DFT results

Calculations on Pd2CuSn (P4/mmm) (at 6 GPa) with GGA-PBEsol yield a computed band gap of 0.00 eV.

Calculations on HfPtS3Te (P3m1) with r2SCAN+rVV10 yield a mean electron effective mass of 0.67 m_e.